[r2SCAN meta-GGA] amorphous In2O3, In atom (bonded to 5 O; 2.85 Å from the defect) at an O vacancy holding two H (charge +2; as one H on metal and a hydroxyl; the missing O was bonded to 4 In; nearest metals In at 2.0 Å, In at 2.1 Å, In at 2.7 Å, In at 2.8 Å and In at 3.8 Å) (remark: not checked against measurements; a learned potential made the glass; without the cell's charged background, about 0.2 eV higher per unit of positive charge; with the core hole its sign may differ): initial-state In 1s core-level binding energy shift relative to the In average in the defect-free film = 0.39 eV, initial-state contribution to the In 1s binding energy shift, referenced to the same atom with no defect present = 0.24 eV
[PBEsol ΔSCF on r2SCAN geometries] InGaZnO₄ in P2/m, Sn incorporated on the In sublattice, Ga and Zn ordered in rows, charge +1, on the In site with 6 O at 2.17 to 2.23 Å, atom: Sn with 6 O at 2.08 to 2.13 Å, part of the defect (remark: such values missed their lab check, which had only other elements): Sn 3d core-level binding energy shift relative to substitutional Sn on the Ga site in charge state +1 = -0.28 eV
[r2SCAN on r2SCAN+rVV10 geometries] bare (010) surface of NiSi (space group Pnma, b < a and b < c), surface Si atom (bonded to 4 Ni and Si, and to Zn of the adsorbate; 0.2 Å above the adsorbate-free surface's top heavy atom; one of 2 alike) beside reacted ZnEt2 (split into C2H5Zn (on Ni and Si) and C2H5 (on Si)), coverage 0.44 per nm² (remark: the thin slab distorts; the surface is metastable, as it has a lower form; other products may be lower): atoms-in-molecules (AIM) charge on Si in the ground state = 0.12 e, final-state partial charge on Si from Bader analysis, including the charge of the core hole = -0.60 e, range of initial-state Si 2p3/2 core-level shifts among like atoms (max − min) = 0.09 eV
[HSE06 hybrid DFT] ferroelectric orthorhombic HfO₂, H in an interstitial position paired with an O self-interstitial, charge 0, spin 1/2, about C1 symmetry, nucleus: O with 2 O at 2.05 to 2.29 Å and 3 Hf at 2.08 to 2.22 Å, part of the defect and with the most spin (remark: this charge is never the stable one; the electron may be partly the host's own): ¹⁷O isotropic hyperfine coupling constant = -54.6 MHz, ¹⁷O dipolar hyperfine coupling T (A∥ = a_iso + 2T) = -90.2 MHz, ¹⁷O C_Q = -8.25 MHz, quadrupole asymmetry parameter = 0.12, Voronoi spin population of the atom = 0.552 electrons, integrated s spin density inside the atomic PAW sphere = 0.010 electrons
[B2GP-PLYP-D3(BJ)//ωB97X-D3(BJ)] Ir(CO)₄ + H⁻ channel of DEA to gaseous IrH(CO)₄ (remark: not checked against measurements): thermodynamic threshold (T = 0 K) = 2.62 eV
[r2SCAN ΔSCF] amorphous In-Ga oxide (In:Ga = 2:1), O atom (neighbours In at 2.08 Å (which has 5 O), In at 2.10 Å (6 O), In at 2.24 Å (6 O); 2.49 Å from the defect) at an O vacancy (charge 0; the missing O was bonded to 4 In; nearest metals In at 1.9 Å, In at 2.1 Å, In at 2.2 Å, In at 2.6 Å and In at 3.6 Å) (remark: not checked against measurements; a learned potential made the glass; it may ionize in a larger cell): ΔE_B(O 1s) with respect to the pristine-film O average = -0.25 eV
[ωB97X-D3(BJ)] gaseous SnMe2F2⁺, doublet, cation of: difluorodimethyltin: highest Hirshfeld-integrated spin density on a single methyl ligand = 0.68, Hirshfeld atomic spin population of each F = 0.03
[GGA-PBEsol] bcc W(110)/fcc Cu(111) interface with 7 F atoms/nm², listed from the bottom up, matched at 14:18 surface cells, strained by up to 1.3%, each crystal's close-packed rows turned from the last one's by 6° (remark: the same calculation in r2SCAN missed its lab check; an idealized interface; the parted faces rebuild; a lower structure may exist): lowest work of separation over all cuts = 1.92 J m-2
[r2SCAN+rVV10//rev-vdW-DF2] decomposition of adsorbed Al(Me-amd)(CH₃) to adsorbed Al(Me-amd) and CH₃ fragments on the Al/Rh termination of RhAl(110), Me-amd: N,N'-dimethylacetamidinate (remark: this method puts whole depositions too far uphill): reaction energy with each species adsorbed separately = -0.09 eV
[r2SCAN meta-GGA] amorphous oxide with a metal composition of In:Ga:Zn = 2:3:1, In atom (neighbours O at 2.09, 2.14, 2.17, 2.19 and 2.21 Å; nearest metal Ga at 3.12 Å; 2.58 Å from the defect) at an O vacancy (charge +1; the missing O was bonded to 1 In and 2 Ga; nearest metals Ga at 1.9 Å, In at 2.6 Å, Ga at 2.8 Å, In at 3.2 Å and Ga at 3.5 Å) (remark: a learned potential made the glass; it may ionize in a larger cell; this form is never the stable one in HSE06): local s spin magnetization inside the PAW sphere = 0.011 electrons, atomic p spin population (PAW sphere) = 0.007 electrons, d spin density integrated over the atom's PAW sphere = 0.003 electrons
[RPA] Cu(111) under a methylated silica monolayer that faces it with 2 metal-bound oxygens and 2 hydroxyl groups per Si8O12 cell, a model of a low-k dielectric (remark: not checked against measurements; an idealized interface; sensitive to the k-points): energy gained as the hydroxylated monolayer bonds to the metal and releases H2 (positive if favorable) = 0.128 J/m²
[RPBE//rev-vdW-DF2] β-Mo₂N (remark: not checked against measurements; has imaginary modes): heat of formation at 298 K from solid molybdenum and N₂ gas at 1 bar, with harmonic phonons = -0.148 eV per atom
[r2SCAN on r2SCAN+rVV10 geometries] Si₀.₅Ge₀.₅(100)-2×1 with 1 ML of H (one on every dimer atom), F atom (in F2Si; bonded to Si; one of 2 alike) of reacted SiF2 (inserted into a surface Ge-Si bond), coverage 0.82 per nm² (remark: one random arrangement of the alloy; other products may be lower): atoms-in-molecules (AIM) charge on F in the ground state = -0.85 e, final-state partial charge on F from Bader analysis, including the charge of the core hole = -0.04 e, number of electrons gained by the adsorbate on core-hole formation from Bader analysis, which overestimates the charge transfer = 0.79
[ωB97X-D3(BJ)] gaseous PH2(SiH3)⁻, doublet, anion of: (silyl)phosphine (remark: the ion is at best metastable): P–H distance (center to ligand) = 1.420 Å, phosphorus–silicon distance = 2.536 Å, angle between two P–H bonds = 93 degrees, H–P–Si angle = 96 degrees
[PBE0-D3(BJ)/SMD//B3LYP-D4] the aqueous cleavage of the Si-N bond of Si(NH2)3-NHBH2 (a cluster model of SiBN) by water, 3 further explicit waters, in pure water, associative path (remark: this method missed its lab check): ΔG_PC relative to isolated reactants (T = 25 °C) = -64.9 kJ/mol
[r2SCAN+rVV10] clean Cu(111), SiH2I2 adsorbed on a full inhibitor layer of butanethiol (bound by BuSH → C4H9S* + ½ H2; 6.1 per nm²), less one molecule per cell,, 1.48 nm² cell (remark: not checked against measurements): molecular E_ads, negative for exothermic adsorption = -0.85 eV